We ran TASK on an O vacancy with added N near the interface of La-doped HfO$_2$/SiO$_2$ on Si(001) (0.2 Å into a-HfO$_2$ from interface 2 (first SiO$_2$-HfO$_2$ interface)) (remark: one site in one model; shallow levels aren't counted) and found that its defect charge stable across the Si bandgap is -1 e.
When a regular Si atom (as a self-trapping site) near the interface of SiO2 on Si(001) (a-SiO$_2$ side, 4.0 Å from interface 2, site with 4 O nearest neighbors) is calculated with r²SCAN (remark: one site in one model; shallow levels aren't counted), the defect charge stable across the Si bandgap is 0.00 e.
We ran HSE on Zr on Si's site near the interface of Hf0.5Zr0.5O2/SiO2 on Si(001) (0.8 Å deep in a-SiO$_2$ beyond interface no. 3 (second interface of SiO$_2$ with Hf$_{0.5}$Zr$_{0.5}$O$_2$), site bound to 4 O) (remark: one site in one model; shallow levels aren't counted) and found that its defect charge stable across the Si bandgap is 0.00 e.
When interstitial O near the interfaces of the Si(001)/SiO$_2$/ZrO$_2$ stack (2.4 Å into the amorphous SiO2 from interface 3, the second interface of SiO2 with ZrO2, bonded to 2 Si at charge 0, bonded to 2 Si at charge -2) is calculated with r²SCAN (remark: one site in one model; shallow levels aren't counted), the defect charge stable across the Si bandgap is -2 e.
We ran HISS on a Si dangling bond (backed by three Si) with added OH near the Si$_2$N$_2$O/Si(001) interface (distance from interface 2 into the Si: 1.0 Å) (remark: one site in one model; shallow levels aren't counted; a lower structure may be missing; its depth differs with its charge) and found that its defect charge stable across the Si bandgap is 0.00 e.
When the nitrogen dangling bond (two silicon neighbors) with added hydrogen close to the interface between Si$_3$N$_4$ and (001) silicon (in the amorphous Si$_3$N$_4$, 3.3 Å away from interface 2) is calculated with HISS (remark: one site in one model; shallow levels aren't counted; a lower structure may be missing), the defect charge stable across the Si bandgap is 0.00 e.
When a regular Si-Si bond with added H and F near the interface of Si4O5N2 on Si(001) (distance from interface 1 into the Si: 1.0 Å) is calculated with r²SCAN (remark: one site in one model; shallow levels aren't counted), the defect charge stable across the Si bandgap is 0.00 e.
We ran TASK on C on Si's site near the interface of HfO2 on Si(001) (3.2 Å into the Si from interface 1, the upper (001) face of Si against HfO2) (remark: one site in one model; shallow levels aren't counted) and found that its defect charge stable across the Si bandgap is 0.00 e.
We ran TASK on vacant O site near the junction of Al$_2$O$_3$ with the (001) surface of Si (0.5 Å on the Al$_2$O$_3$ side of interface 2, the lower Si(001)/Al$_2$O$_3$ interface, site bonded to 1 Al, 1 Si) (remark: one site in one model; shallow levels aren't counted) and found that its defect charge stable across the Si bandgap is 0.00 e.